Computed values

When HfNF adsorbed on Hf/N-terminated HfN(100) is calculated with rev-vdW-DF2, the shortest Hf-N distance (adsorbate Hf, surface N) is 2.10 Å, the shortest Hf(adsorbate)–Hf(surface) bond length is 2.99 Å, the shortest F-Hf distance (adsorbate F, surface Hf) is 2.14 Å, the shortest N-Hf distance (adsorbate N, surface Hf) is 1.95 Å, the adsorbate Hf–F bond length is 2.20 Å and the adsorbate Hf–N bond length is 1.92 Å.